{"formula": "cesium yttrium magnesium chloride (CsYMgCl6)", "sg": "No. 149", "xc": "r²SCAN+rVV10 shifted to the HSE06 gap", "onset of direct absorption at 1 per μm [eV]": 6.74, "calculated onset above band gap [eV]": 0.05, "onset of direct absorption at 10 per μm [eV]": 6.82, "direct absorption at 589 nm [per μm]": 0.00, "efficiency of an ideal solar cell 0.5 μm thick by direct absorption [%]": 0.0}
{"formula": "AcAlTeO6", "sg": "No. 163", "xc": "r²SCAN shifted to the HSE06 gap", "onset of direct absorption at 1 per μm [eV]": 5.84, "calculated onset above band gap [eV]": 0.54, "onset of direct absorption at 10 per μm [eV]": 6.19, "direct absorption at 589 nm [per μm]": 0.00, "efficiency of an ideal solar cell 0.5 μm thick by direct absorption [%]": 0.0}
{"formula": "sodium strontium iron fluoride (NaSrFeF6)", "sg": "No. 19", "xc": "r²SCAN+U shifted to the HSE06 gap", "onset of direct absorption at 1 per μm [eV]": 6.37, "calculated onset above band gap [eV]": 1.03, "onset of direct absorption at 10 per μm [eV]": 6.61, "direct absorption at 589 nm [per μm]": 0.00, "efficiency of an ideal solar cell 0.5 μm thick by direct absorption [%]": 0.0}
{"formula": "C22H40N6NiO2", "sg": "No. 2", "xc": "r²SCAN+rVV10 shifted to the HSE06 gap", "onset of direct absorption at 1 per μm [eV]": 5.86, "calculated onset above band gap [eV]": 0.98, "onset of direct absorption at 10 per μm [eV]": 7.03, "direct absorption at 589 nm [per μm]": 0.00, "efficiency of an ideal solar cell 0.5 μm thick by direct absorption [%]": 0.0}
{"formula": "gadolinium iodide (GdI3)", "sg": "No. 12", "xc": "r²SCAN+rVV10 shifted to the HSE06 gap", "onset of direct absorption at 1 per μm [eV]": 3.63, "calculated onset above band gap [eV]": 0.13, "onset of direct absorption at 10 per μm [eV]": 4.44, "direct absorption at 589 nm [per μm]": 0.00, "efficiency of an ideal solar cell 0.5 μm thick by direct absorption [%]": 0.8}
{"formula": "C16H12BrClO2S", "sg": "No. 2", "xc": "r²SCAN+rVV10 shifted to the HSE06 gap", "onset of direct absorption at 1 per μm [eV]": 4.32, "calculated onset above band gap [eV]": 0.18, "onset of direct absorption at 10 per μm [eV]": 4.62, "direct absorption at 589 nm [per μm]": 0.00, "efficiency of an ideal solar cell 0.5 μm thick by direct absorption [%]": 0.0}
{"formula": "C8H16HgN6S2", "sg": "No. 15", "xc": "r²SCAN+rVV10 shifted to the HSE06 gap", "onset of direct absorption at 1 per μm [eV]": 4.79, "calculated onset above band gap [eV]": 0.01, "onset of direct absorption at 10 per μm [eV]": 5.02, "direct absorption at 589 nm [per μm]": 0.00, "efficiency of an ideal solar cell 0.5 μm thick by direct absorption [%]": 0.0}
{"formula": "LiAl2PN4", "sg": "No. 121", "xc": "r²SCAN shifted to the HSE06 gap", "onset of direct absorption at 1 per μm [eV]": 5.72, "calculated onset above band gap [eV]": 1.34, "onset of direct absorption at 10 per μm [eV]": 6.11, "direct absorption at 589 nm [per μm]": 0.00, "efficiency of an ideal solar cell 0.5 μm thick by direct absorption [%]": 0.0}
{"formula": "francium potassium bromide (Fr2KBr3)", "sg": "No. 164", "xc": "r²SCAN+rVV10 shifted to the HSE06 gap", "onset of direct absorption at 1 per μm [eV]": 5.14, "calculated onset above band gap [eV]": 0.05, "onset of direct absorption at 10 per μm [eV]": 6.07, "direct absorption at 589 nm [per μm]": 0.00, "efficiency of an ideal solar cell 0.5 μm thick by direct absorption [%]": 0.0}
{"formula": "C20H12Br2N2", "sg": "No. 2", "xc": "r²SCAN+rVV10 shifted to the HSE06 gap", "onset of direct absorption at 1 per μm [eV]": 3.38, "calculated onset above band gap [eV]": 0.10, "onset of direct absorption at 10 per μm [eV]": 3.44, "direct absorption at 589 nm [per μm]": 0.00, "efficiency of an ideal solar cell 0.5 μm thick by direct absorption [%]": 1.7}
{"formula": "rhodonite (CaMn4Si5O15)", "xc": "r²SCAN+U shifted to the HSE06 gap", "onset of direct absorption at 1 per μm [eV]": 5.42, "calculated onset above band gap [eV]": 1.07, "onset of direct absorption at 10 per μm [eV]": 6.96, "direct absorption at 589 nm [per μm]": 0.00, "efficiency of an ideal solar cell 0.5 μm thick by direct absorption [%]": 0.0}
{"formula": "C12H10Ho2O16", "sg": "No. 2", "xc": "r²SCAN+rVV10 shifted to the HSE06 gap", "remark": "4f levels left out", "onset of direct absorption at 1 per μm [eV]": 4.72, "calculated onset above band gap [eV]": 0.02, "onset of direct absorption at 10 per μm [eV]": 4.81, "direct absorption at 589 nm [per μm]": 0.00, "efficiency of an ideal solar cell 0.5 μm thick by direct absorption [%]": 0.0}
{"formula": "Rb2Ga2Sb2O7", "sg": "No. 164", "xc": "r²SCAN shifted to the HSE06 gap", "onset of direct absorption at 1 per μm [eV]": 4.75, "calculated onset above band gap [eV]": 0.19, "onset of direct absorption at 10 per μm [eV]": 4.85, "direct absorption at 589 nm [per μm]": 0.00, "efficiency of an ideal solar cell 0.5 μm thick by direct absorption [%]": 0.0}
{"formula": "rubidium cobalt iron chloride (RbCoFeCl6)", "sg": "No. 5", "xc": "r²SCAN+U+rVV10 shifted to the HSE06 gap", "onset of direct absorption at 1 per μm [eV]": 2.86, "calculated onset above band gap [eV]": 0.04, "onset of direct absorption at 10 per μm [eV]": 3.44, "direct absorption at 589 nm [per μm]": 0.00, "efficiency of an ideal solar cell 0.5 μm thick by direct absorption [%]": 6.0}
{"formula": "C7H8N2O3S", "sg": "No. 2", "xc": "r²SCAN+rVV10 shifted to the HSE06 gap", "onset of direct absorption at 1 per μm [eV]": 4.56, "calculated onset above band gap [eV]": 0.04, "onset of direct absorption at 10 per μm [eV]": 4.96, "direct absorption at 589 nm [per μm]": 0.00, "efficiency of an ideal solar cell 0.5 μm thick by direct absorption [%]": 0.0}
{"formula": "C32H26O6", "sg": "No. 2", "xc": "r²SCAN+rVV10 shifted to the HSE06 gap", "onset of direct absorption at 1 per μm [eV]": 3.01, "calculated onset above band gap [eV]": 0.02, "onset of direct absorption at 10 per μm [eV]": 3.10, "direct absorption at 589 nm [per μm]": 0.00, "efficiency of an ideal solar cell 0.5 μm thick by direct absorption [%]": 4.4}